## Li3NiCo2O6 (C2/m)
r2SCAN+U results
local magnetic moment on Ni: 1.01 Bohr magnetons

## Cs2SrTa6Cl18 (R-3)
r2SCAN+rVV10 results
shortest Ta–Cl bond length: 2.46 Å
shortest Sr–Cl bond length: 2.88 Å
shortest Cs–Cl bond length: 3.47 Å

## KYSiS4 (P2_1, monoclinic)
r2SCAN meta-GGA results
11 component of the elastic stiffness tensor in Voigt notation: 77.2 GPa
12 component of the elastic stiffness tensor in Voigt notation: 14.8 GPa
13 component of the elastic stiffness tensor in Voigt notation: 12.3 GPa
22 component of the elastic stiffness tensor in Voigt notation: 70.4 GPa
23 component of the elastic stiffness tensor in Voigt notation: 9.1 GPa
33 component of the elastic stiffness tensor in Voigt notation: 40.0 GPa

## CuNpO4 (P21/c)
r2SCAN shifted to the HSE06 gap results
lowest photon energy with direct absorption coefficient α_dir ≥ 1 μm⁻¹: 3.10 eV
computed absorption edge offset above E_g: 0.20 eV
lowest photon energy with direct absorption coefficient α_dir ≥ 10 μm⁻¹: 3.34 eV
linear absorption coefficient (direct transitions, 589 nm): 0.00 per μm
ideal PCE at 0.5 μm absorber thickness (direct transitions only): 3.4 %

## V2Ga (Cmcm)
r2SCAN meta-GGA results
normalized volume derivative of the magnetic moment, (V/M)(dM/dV): 10.4
bulk modulus B: 141 GPa

## Sr8MgMn6O20 (P1, triclinic)
r2SCAN+U results
per-atom electron population of the occupied Mn(3d) states: 4.9
barycentre of the filled part of the Mn 3d band referenced to the valence band edge E_v: -4.06 eV
per-atom electron population of the occupied O(2p) states: 5.2
barycentre of the filled part of the O 2p band referenced to the valence band edge E_v: -2.79 eV

## NaYb(CO3)F2 (Pnma)
r2SCAN meta-GGA results
dE_g/dP: 21.3 meV/GPa
computed hydrostatic deformation potential of the gap (dE_g/dlnV): -1.61 eV
computed hydrostatic deformation potential of the lowest direct gap (dE/d ln V): -1.27 eV
normalized volume derivative of the magnetic moment, (V/M)(dM/dV): 0.03
bulk modulus B: 75.5 GPa

## CuMoF6 (P-1, triclinic)
r2SCAN+U results
average atomic basin volume of copper from Bader analysis: 8.9 Å³
average atomic basin volume of molybdenum from Bader analysis: 10.4 Å³
average atomic basin volume of fluorine from Bader analysis: 14.0 Å³

## Ca3BiP (Pm-3m, cubic)
r2SCAN+rVV10 results
average atomic basin volume of calcium from Bader analysis: 16.3 Å³
average atomic basin volume of bismuth from Bader analysis: 70.0 Å³
average atomic basin volume of phosphorus from Bader analysis: 37.3 Å³

## Ca3IrZn2 (Pnma, orthorhombic)
r2SCAN meta-GGA results
Ca-3d N(E_F) per eV per Ca atom: 0.46
Ir-5d N(E_F) per eV per Ir atom: 0.36
Zn-3d N(E_F) per eV per Zn atom: 0.008

## Pd2Cu4Au3 (C2/m, monoclinic)
r2SCAN meta-GGA results
intraband plasma frequency: 6.52 eV
root-mean-square Fermi velocity: 8.58 ×10⁵ m/s
ρ_0λ product: 10.4 ×10⁻¹⁶ Ω m²
smallest principal plasma frequency: 6.14 eV
ω_p,max: 6.83 eV
resistivity–mean free path product along the best axis: 9.92 ×10⁻¹⁶ Ω m²

## K2AuI (P2_1/m, monoclinic)
r2SCAN+rVV10 results
E_hull: 40 meV atom⁻¹
atomization energy per atom: 2.72 eV atom⁻¹
calculated density: 4.58 g cm⁻³
ΔE_f with SOC: -0.914 eV atom⁻¹

## Zn5TeSe4 (I-4m2, tetragonal)
r2SCAN meta-GGA results
zz component of the Te electric-field-gradient tensor in its principal axis system: 9.39 ×10²¹ V/m²
electric field gradient asymmetry η at the tellurium nucleus: 0.00

## Au2Sb (Cmcm, orthorhombic)
r2SCAN meta-GGA results
spectral extent of optical hyperbolicity: 0.00 eV
average interband dielectric loss factor ε″ over the 800–2500 nm band: 55

## Rb4Mn3SnCl12 (Im-3m, cubic)
r2SCAN+U+rVV10 results
electron effective mass m_n* (density of states): 3.4 m₀
effective density of states at the conduction band edge at room temperature: 1.5e+20 cm^-3
energy distance to the next-lowest conduction band with the same spin orientation: 0.00 eV
hole effective mass: 2.2 m₀
effective hole mass for density of states calculations: 2.6 m₀
effective density of states in the valence band at room temperature: 1e+20 cm^-3

## LiV2O6H (C2/c)
r2SCAN shifted to the HSE06 gap results
n(589 nm) nearly ⊥ ab: 2.00
RI at 589 nm (along b): 2.12
refractive index at 589 nm in a direction 4° from the a axis: 2.13

## HfMoO4 (I4_1/amd, tetragonal)
HSE06 hybrid DFT results
computed E_g^dir: 3.66 eV

## CuAg2Au (P4/nmm, tetragonal)
r2SCAN meta-GGA results
Cu-3d N(E_F) per eV per Cu atom: 0.096
Ag-4d N(E_F) per eV per Ag atom: 0.044
Au-5d N(E_F) per eV per Au atom: 0.071

## ErP5O14 (C2/c, monoclinic)
r2SCAN meta-GGA results
shortest P–O bond length: 1.46 Å
shortest Er–O bond length: 2.25 Å

## SrNiPdAs2 (I4/mmm, tetragonal)
r2SCAN meta-GGA results
spectral extent of optical hyperbolicity: 0.00 eV
average interband dielectric loss factor ε″ over the 800–2500 nm band: 29

## HfPd2 (I4/mmm)
r2SCAN meta-GGA results
heat of formation: -0.82 eV atom⁻¹

## Ba2V2O7 (P-1, triclinic)
r2SCAN meta-GGA results
dE_g/dP: 12.1 meV/GPa
computed hydrostatic deformation potential of the gap (dE_g/dlnV): -0.54 eV
computed hydrostatic deformation potential of the lowest direct gap (dE/d ln V): -0.19 eV
bulk modulus B: 44.6 GPa

## irarsite (IrAsS) (P213)
r2SCAN meta-GGA results
per-atom electron population of the occupied Ir(5d) states: 7.9
barycentre of the filled part of the Ir 5d band referenced to the valence band edge E_v: -2.44 eV
per-atom electron population of the occupied As(4s) states: 1.6
barycentre of the filled part of the As 4s band referenced to the valence band edge E_v: -10.69 eV
per-atom electron population of the occupied As(4p) states: 3.3
barycentre of the filled part of the As 4p band referenced to the valence band edge E_v: -3.50 eV

## CsAgPu2S4 (Cmcm, orthorhombic)
r2SCAN+rVV10 results
heat of formation: -1.68 eV atom⁻¹